First-principles data

| formula | symmetry | case | theory | remark | result |
|---|---|---|---|---|---|
| clean monoclinic HfO₂(001) surface | - | etch step (*Cl)3(*O)(*OH)HfCl → the surface without it + HfCl4(g) (HfCl4 leaving; once the site has reacted with 4 HCl), lateral cell area of 1.06 nm² | r²SCAN+rVV10 | not checked against measurements; it's only for a move to another site; the surface is metastable, as it has a lower form | reaction energy to the adsorbed products, before desorption -0.97 eV |
| Pca2_1 ZrO₂:(Y,Sc) with 6.25% Y and 6.25% Sc on the cation sublattice and 3.12% charge-compensating V_O on the O sublattice | - | at zero stress, single quasirandom Zr₂₈Y₂Sc₂O₆₂ supercell without domain walls, tensor axes: 1 long axis, 3 along P (P = 0 in fluorite) | r²SCAN+rVV10 | not checked against measurements; a more distorted form of the stress-free polar phase is lower | C11 342 GPa; C22 371 GPa; C33 380 GPa; C23 129 GPa; C13 115 GPa; C12 144 GPa |
| the reaction SiHCH3* → SiCH3* + H* on Co/Si-terminated CoSi2(110) | - | - | rev-vdW-DF2 | - | Si-H bond length in the transition state (breaking bond) 2.31 Å; transition-state imaginary-mode wavenumber with immobile slab atoms, sign dropped 342 1/cm; q_ads(TS), net Bader charge 0.26 e; ZPE correction to Ea,fwd -0.04 eV |
| the Si adatom on Si-terminated MnP-type NiSi(011) | - | ideal cut, lowest-energy termination | RPBE + transition-state theory with r²SCAN vibrations | the same calculation in r2SCAN missed its lab check on pure metals' adatoms | log10 of the defect diffusivity along [100] in cm²/s at 300 °C -7.4; common logarithm of the surface mass-transport product δD (cm³/s) for diffusion along [100] in stoichiometric material at 100 °C -20.0; common logarithm of the surface mass-transport product δD (cm³/s) for diffusion along [100] in stoichiometric material at 300 °C -16.1; common logarithm of the surface mass-transport product δD (cm³/s) for diffusion along [100] in stoichiometric material at 400 °C -15.0 |
| additional tin atom in the amorphous WN matrix | - | initial guess: largest voids, structure relaxed, mean across sites | RPBE on r²SCAN geometries | the same calculation in r2SCAN missed its lab check; a learned potential made the glass; other atoms move most in some hops; the glass settled further at some sites; single hops understate the barrier to diffusion | minimum single-hop barrier 1.42 eV; E_sol at the TS of the minimum-barrier hop (vs. bulk Sn) 3.54 eV |
| InGaZnO4 | P2/m | Ir on Ga's site, with its cations ordered, net spin 1 μB at charge +1 and 2 μB at charge 0 | r2SCAN | - | total mass-weighted distortion ΔQ (+1/0) 2.37 amu^½ Å; ΔR_max between charge states +1 and 0 0.19 Å |
| gaseous CF3CH=CF2⁺ | - | doublet, cation of: 1,1,3,3,3-pentafluoropropene | ωB97X-D3(BJ) | - | minimum Hirshfeld atomic charge q(F) -0.03 e; highest net charge on an individual fluorine atom from Hirshfeld population analysis 0.10 e; lowest charge from Hirshfeld population analysis on any C site without bonds to H 0.25 e; highest Hirshfeld net atomic charge on one carbon with no bonded hydrogen neighbours 0.36 e; stockholder (Hirshfeld) charge on the CH group 0.24 e; lowest Hirshfeld spin population on a single F atom 0.00 |
| the aqueous cleavage of the Si-N bond of SiF3-NHSiH3 (a cluster model of silicon nitride) by NH2O⁻ | - | 3 further explicit waters, etchant at 1 mol/L, associative path | DLPNO-CCSD(T)/CBS//B3LYP-D4 plus ωB97M-V/SMD solvation | this method missed its lab check; the change with temperature is unreliable; ωB97M-V's Si-N barriers are far below those from measured etch rates | log10 of the Eyring rate constant per bond (s⁻¹) at 80 °C and 1 M etchant 6.3 |
| amorphous In-Ga-Zn-O (In:Ga:Zn = 1:2:1) | - | Zn atom (bonded to 4 O; 3.71 Å from the defect) at interstitial H (charge -1; as a hydroxyl; nearest metals Ga at 2.5 Å, Ga at 2.6 Å, Ga at 2.9 Å, Ga at 3.0 Å and Zn at 3.2 Å) | LAK on r²SCAN geometries | such values missed their lab check; a learned potential made the glass; metals trap two of the electrons, and in HSE06 such forms are almost never as stable as charge +1 | electric quadrupole interaction constant C_Q(⁶⁷Zn) 16.6 MHz |
| Heusler Rh2CuSn | Fm-3m | r2SCAN structure | PBEsol | - | ballistic conductance per unit area across the (001) plane 0.581 ×10¹⁵ S/m²; ballistic conductance per unit area across the (110) plane 0.532 ×10¹⁵ S/m²; ballistic conductance per unit area across the (111) plane 0.551 ×10¹⁵ S/m² |
| amorphous In-Ga-Zn-O (In:Ga:Zn = 4:2:3) | - | In atom (with a share of the trapped electrons; neighbours O at 2.09, 2.11, 2.16 and 2.30 Å; nearest metal In at 2.80 Å; 2.07 Å from the defect) at an O vacancy holding one H (charge -1; as H on metal; the missing O was bonded to 2 In and 1 Zn; nearest metals In at 1.7 Å, In at 2.1 Å, Zn at 2.1 Å, In at 3.4 Å and In at 3.5 Å) | HSE06 on r²SCAN geometries | such values missed their lab check, which had only other elements; a learned potential made the glass; metals trap two of the electrons, and in HSE06 such forms are almost never as stable as charge +1 | C_Q(¹¹⁵In) -212 MHz; EFG asymmetry parameter η 0.54 |
| the (31-42) twin boundary in hcp Ti | - | - | PBEsol | the same calculation in r2SCAN missed its lab check; may depend on the cell's size; the boundary is a wide layer | grain-boundary energy, γGB 0.664 J/m^2 |
| aqueous cleavage of the Si-H bond of Si(SiH3)(PH2)(OH)-H (a cluster model of silicon with phosphorus) by HF | - | with 3 extra explicit water molecules and 1 M etchant, via an associative route | ωB97M-V/SMD//B3LYP-D4 | this method missed its lab check | Gibbs energy change ΔG for forming the prereaction complex from the separated reactants at 25 °C 25.4 kJ mol⁻¹; Gibbs free energy of the intermediate (adduct) relative to the separated reactants at 25 °C 55.3 kJ mol⁻¹; G_rel of the second TS (Si–H bond rupture with H transfer, 25 °C, zero at the isolated reactants) 67.0 kJ mol⁻¹; relative free energy of the product complex (PC) at 25 °C, with the sum of the isolated reactants set to zero -77.1 kJ mol⁻¹ |
| hafnium cobalt silicide (HfCo₂Si₂) | No. 139 | geometry optimized at the r²SCAN level | r2SCAN | - | ballistic conductance per unit area across the (001) plane 0.749 ×10¹⁵ S/m²; ballistic conductance per unit area across the (100) plane 0.500 ×10¹⁵ S/m²; ballistic conductance per unit area across the (110) plane 0.479 ×10¹⁵ S/m²; ballistic conductance per unit area across the (101) plane 0.534 ×10¹⁵ S/m²; ballistic conductance per unit area across the (111) plane 0.509 ×10¹⁵ S/m² |
| amorphous In-Ga-Zn oxide (In:Ga:Zn = 2:1:1) | - | In atom (bonded to 4 O and 1 H; to 5 O without the defect; 1.93 Å from the defect) at interstitial H (charge -1; as H on metal; nearest metals In at 1.9 Å, In at 1.9 Å, In at 2.9 Å, Zn at 3.3 Å and Ga at 3.4 Å) | HSE06 on r²SCAN geometries | such values missed their lab check, which had only other elements; a learned potential made the glass; usually not the lowest form at this charge | C_Q(¹¹⁵In) 233 MHz |
| isolated neutral Zn–Kr diatomic system | - | energy: CM frame, scattering: classical, potential: repulsive part, state: lowest found | scalar-relativistic Hartree-Fock | not checked against measurements | momentum transfer cross-section σmt at a collision energy of 100 eV 4.01 Å²; momentum transfer cross-section σmt at a collision energy of 300 eV 2.44 Å²; momentum transfer cross-section σmt at a collision energy of 1000 eV 1.37 Å²; momentum transfer cross-section σmt at a collision energy of 3000 eV 0.708 Å² |